crystal; symmetry; case; method; remark; result
tetragonal AgInSiS4; I-4; Al(Si); the study of a defect (r2SCAN, against HSE06's band edges); -; defect formation energy E_f (E_F at midgap, most favorable chemical potentials) 0.31 eV
tetragonal CaThN2; I4_1/amd; neutral V(N); r2SCAN; -; change in net magnetic moment per vacancy 0.00 Bohr magnetons
trigonal SrAs2O6; P-31m; -; r2SCAN; -; V/N 12.5 A^3/atom
monoclinic CsGaTeS; C2/m; -; r2SCAN; -; V/N 37.4 A^3/atom
Ca4HfC9; Im-3m; -; r2SCAN; -; V/N 13.8 A^3/atom
Ti3VO6; R3; -; r2SCAN; -; "crystallographic density D_x 4.68 g/cm3; atomization energy per atom 6.65 eV/atom; DOS(E_F) 0.185 per eV per atom"
rhombohedral RbPaBr6; R-3m; (010) surface; HSE06, as a correction to r2SCAN+rVV10; -; "IP_HSE06 7.61 eV; electron affinity χ calculated with HSE06 4.46 eV"
orthorhombic PrCoGe2; Cmcm; (131) surface; r2SCAN; -; work function 3.85 eV
cubic DyGaO3; Ia-3; -; r2SCAN; -; E_form -3.03 eV/atom
monoclinic La4Y2O9; C2/m; (20-1) surface; r2SCAN; about 0.5 eV less on a face of like energy; "electron affinity (semilocal DFT) 1.52 eV; semilocal ionization energy 5.88 eV"
YNi4Sb2; I4/mcm; -; r2SCAN; -; bulk modulus B_0 142 GPa
Cs2Sc8Ge4N3; I4/mmm; no spin; r2SCAN; -; "crystallographic density D_x 4.34 g/cm3; atomization energy per atom 4.84 eV/atom; DOS(E_F) 0.414 per eV per atom"